First-principles data

MgTiTa2O8 in C2, Al substituting for Ti, 1 in 4; PET-OMat-S+D3(BJ) (machine-learned potential); substitution energy: 1.53 eV
Ca₃Cu₇Mg₂ in R3̄m; MACE-MPA-0 (machine-learned potential); bulk modulus: 56 GPa